DFT results

When SnCl₄ adsorbed on the clean W(110) surface (coverage 0.88 per nm², reacted: split into Sn (on W) and 4 × Cl (on W), 4 Sn-Cl bonds opened) is calculated with vdW-DF2, the shortest interfacial Sn-W bond, adsorbate Sn to substrate W is 2.83 Å.